Simulation summary

aminated monoclinic HfO$_2$(001) (bridging NH$_2$: 3.8 nm⁻², bridging OH: 3.8 nm⁻²), surface Hf atom (bonded to 5 O and N, and to O of the adsorbate; 1.2 Å below the adsorbate-free surface's top heavy atom) beside intact adsorbed HCOOH, surface coverage 0.95 nm⁻²
functional: PBEsol ΔSCF on r2SCAN+rVV10 geometries
remark: its lab check passed, but had no case like this; the surface is metastable, as it has a lower form; at best metastable, as a reacted form is lower; less sure for a transition metal in a compound
core-level Hf 4f7/2 binding-energy shift (relative to the substrate's own line): -0.07 eV